Calculated properties

DFT (PBEsol) run on Ti5W3C4 (R3m), -1% isotropic strain within the (0001) plane finished: volume per atom = 12.4 Å^3/atom